Computed values

Ge₂Sn₂SeSTe₂ (Pm) / PBEsol / mass density: 6.034 g/cc / average nearest-neighbor distance ⟨d_NN⟩: 2.805 Å / lattice parameter along the a axis: 7.190 Å / lattice parameter b: 4.149 Å / lattice parameter c: 14.02 Å / ∠(a, c) of the conventional cell: 99.78 °
CsRbLi2Br4 (Imm2) / PBEsol / mass density: 3.595 g/cc / average nearest-neighbor distance ⟨d_NN⟩: 2.759 Å / lattice parameter along the a axis: 4.306 Å / lattice parameter b: 7.502 Å / lattice parameter c: 15.78 Å / average distance from Rb to its 16 nearest neighbors: 3.954 Å
MoW₂Se₃STe₂ (Cm) / HSE06+D3 / mass density: 8.548 g/cc / average nearest-neighbor distance ⟨d_NN⟩: 2.514 Å / lattice parameter along the a axis: 17.24 Å / lattice parameter b: 3.320 Å / lattice parameter c: 6.991 Å / ∠(a, c) of the conventional cell: 106.4 °
Sc4CSeS2 (Cmmm) / r2SCAN / mass density: 4.073 g/cc / average nearest-neighbor distance ⟨d_NN⟩: 2.453 Å / lattice parameter along the a axis: 7.398 Å / lattice parameter b: 10.31 Å / lattice parameter c: 3.582 Å / average distance from Se to its 6 nearest neighbors: 2.817 Å
Li2Mg3CdSc2Te8 (C2) / PBEsol / mass density: 4.107 g/cc / average nearest-neighbor distance ⟨d_NN⟩: 2.766 Å / lattice parameter along the a axis: 9.094 Å / lattice parameter b: 12.80 Å / lattice parameter c: 9.097 Å / ∠(a, c) of the conventional cell: 90.01 °
Hf-Nb-Rh compound HfNbRh₆ (P4/mmm) / r2SCAN / mass density: 12.54 g/cc / average nearest-neighbor distance ⟨d_NN⟩: 2.729 Å / average distance from Nb to its 12 nearest neighbors: 2.737 Å / average distance from Hf to its 12 nearest neighbors: 2.764 Å
rubidium strontium tin sulfide Rb₂SrSn₂S₄ (C2/m) / HSE06 / mass density: 3.716 g/cc / average nearest-neighbor distance ⟨d_NN⟩: 2.758 Å / lattice parameter along the a axis: 17.84 Å / lattice parameter b: 4.131 Å / lattice parameter c: 8.488 Å / ∠(a, c) of the conventional cell: 116.9 °
Nb-Cu-Al compound Nb₃Cu₂Al₄ (C2/m) / r2SCAN / mass density: 6.182 g/cc / average nearest-neighbor distance ⟨d_NN⟩: 2.523 Å / lattice parameter along the a axis: 9.418 Å / lattice parameter b: 4.228 Å / lattice parameter c: 7.914 Å / ∠(a, c) of the conventional cell: 118.9 °
Ir-Ni-Ag compound IrNi₆Ag₅ (Immm) / PBEsol / mass density: 11.29 g/cc / average nearest-neighbor distance ⟨d_NN⟩: 2.577 Å / lattice parameter along the a axis: 3.853 Å / lattice parameter b: 7.181 Å / lattice parameter c: 11.52 Å / average distance from Ag to its 12 nearest neighbors: 2.671 Å
manganese iron cobalt germanide MnFe₅CoGe (Pm) / r2SCAN / mass density: 8.087 g/cc / average nearest-neighbor distance ⟨d_NN⟩: 2.447 Å / lattice parameter along the a axis: 7.051 Å / lattice parameter b: 4.059 Å / lattice parameter c: 7.089 Å / ∠(a, c) of the conventional cell: 109.5 °
potassium sodium phosphide K₂NaP (P6₃mc) / PBEsol / mass density: 1.759 g/cc / average nearest-neighbor distance ⟨d_NN⟩: 3.026 Å / lattice parameter along the a axis: 5.557 Å / lattice parameter c: 9.328 Å / average distance from Na to its 9 nearest neighbors: 3.451 Å / average distance from K to its 9 nearest neighbors: 3.470 Å
Mn-Co-Pd-Ni compound MnCo₂Pd₃Ni₉ (Cm) / PBEsol / mass density: 9.815 g/cc / average nearest-neighbor distance ⟨d_NN⟩: 2.464 Å / lattice parameter along the a axis: 4.414 Å / lattice parameter b: 7.647 Å / lattice parameter c: 10.34 Å / ∠(a, c) of the conventional cell: 98.23 °